Computed values

formula & symmetry & system & theory & result \\
\hline
4H-SiC & P6$_3$mc & Pt at an interstitial site (Pt$_{i}$), 4H polytype, charge -1, spin 1/2, about C1 symmetry, nucleus: C with 4 Si at 1.85 to 1.89 Å, 1.85 Å from the atom with the most spin & PBEsol on HSE06 geometries & A$_{iso}$(¹³C) 19.9 MHz; dipolar ¹³C hyperfine coupling constant T (A∥ = a$_{iso}$ + 2T) 3.60 MHz; atomic spin population (Voronoi partitioning) 0.043 electrons \\
C & Fd-3m & Mg on C's site next to a vacancy of C, charge -3, spin 1/2, about Ci symmetry, nucleus: C with 4 C at 1.53 to 1.55 Å, 2.42 Å from the atom with the most spin, mean of 4 alike & HSE06 & A$_{iso}$(¹³C) 8.83 MHz; dipolar ¹³C hyperfine coupling constant T (A∥ = a$_{iso}$ + 2T) 1.69 MHz; atomic spin population (Voronoi partitioning) 0.012 electrons; atomic s spin population ρ$_s$ (PAW sphere) 0.001 electrons; integrated p spin density inside the atomic PAW sphere 0.008 electrons \\